Computed values

compound & space group & functional & result \\
\hline
AuLa$_4$NaO$_8$ & Cmmm, orthorhombic & r²SCAN & d$_{NN}$(Au–O) 1.99 Å; d$_{NN}$(Na–O) 2.15 Å; d$_{NN}$(La–O) 2.41 Å \\
AmS$_3$U & Pnma, orthorhombic & r²SCAN & d$_{NN}$(U–S) 2.77 Å; d$_{NN}$(Am–S) 2.82 Å \\